Simulation summary

triclinic Cr2 Eu1 F12 (No. 2)
functional: HSE
computed energy band gap: 1.15 eV

rhombohedral Cu1 O8 Pt3 (No. 166)
functional: r2SCAN+rVV10
remark: metallic, and in good metals electrons carry most of the heat
K/μ: 1.89
longitudinal sound velocity: 3.95 km/s
transverse acoustic velocity: 2.20 km/s
average sound speed v_avg: 2.45 km/s
θD: 323 K
minimum lattice thermal conductivity κ_min: 0.91 W/(m·K)